Calculated properties

## V₆AlSb in Pm3̄, #200
r²SCAN results
reflectance (450 nm): 58 %
reflectance (550 nm): 59 %
reflectance (633 nm): 61 %
reflectance (650 nm): 61 %

## ReAl₁₂ in Im3̄, #204
r²SCAN results
reflectance (450 nm): 68 %
reflectance (550 nm): 70 %
reflectance (633 nm): 71 %
reflectance (650 nm): 71 %

## Ba₂Pd₄Ga₃Sn in P4̄m2, #115
r²SCAN results
reflectance (450 nm): 48 %
reflectance (550 nm): 69 %
reflectance (633 nm): 70 %
reflectance (650 nm): 70 %

## ScTa₂S₆ in C2/m, #12
r2SCAN+rVV10 results
reflectance (450 nm): 33 %
reflectance (550 nm): 37 %
reflectance (633 nm): 34 %
reflectance (650 nm): 33 %

## YHfPt in Pnma, #62
r²SCAN results
reflectance (450 nm): 38 %
reflectance (550 nm): 45 %
reflectance (633 nm): 50 %
reflectance (650 nm): 50 %

## TiSeS in P2/m, #10
r2SCAN+rVV10 results
reflectance (450 nm): 26 %
reflectance (550 nm): 39 %
reflectance (633 nm): 45 %
reflectance (650 nm): 45 %

## LaNiRhIn in Pmma, #51
r²SCAN results
reflectance (450 nm): 49 %
reflectance (550 nm): 49 %
reflectance (633 nm): 55 %
reflectance (650 nm): 56 %

## Ta5Ga2Sb in Fmmm
r²SCAN results
reflectance (450 nm): 49 %
reflectance (550 nm): 52 %
reflectance (633 nm): 53 %
reflectance (650 nm): 53 %

## BaAg₂P₄ in Fddd, #70
r²SCAN results
reflectance (450 nm): 41 %
reflectance (550 nm): 36 %
reflectance (633 nm): 34 %
reflectance (650 nm): 33 %

## SrPb₂Sb₂ in R3̄m, #166
r2SCAN+rVV10 results
reflectance (450 nm): 58 %
reflectance (550 nm): 51 %
reflectance (633 nm): 49 %
reflectance (650 nm): 49 %

## HoB₆ (holmium hexaboride) in Pm3̄m, #221
r²SCAN results
reflectance (450 nm): 25 %
reflectance (550 nm): 13 %
reflectance (633 nm): 15 %
reflectance (650 nm): 36 %

## Sc3Rh2Pd in P4/mmm
r²SCAN results
reflectance (450 nm): 28 %
reflectance (550 nm): 46 %
reflectance (633 nm): 54 %
reflectance (650 nm): 56 %

## YZrPt6 in P4/mmm
r²SCAN results
reflectance (450 nm): 64 %
reflectance (550 nm): 58 %
reflectance (633 nm): 58 %
reflectance (650 nm): 58 %

## Y₆As₃P₂Te in C2/m, #12
r²SCAN results
reflectance (450 nm): 35 %
reflectance (550 nm): 35 %
reflectance (633 nm): 34 %
reflectance (650 nm): 34 %

## Nb4Sn2C in Pbam
r²SCAN results
reflectance (450 nm): 49 %
reflectance (550 nm): 52 %
reflectance (633 nm): 51 %
reflectance (650 nm): 51 %

## HfNbAl₄ in F4̄3m, #216
r²SCAN results
reflectance (450 nm): 53 %
reflectance (550 nm): 54 %
reflectance (633 nm): 56 %
reflectance (650 nm): 55 %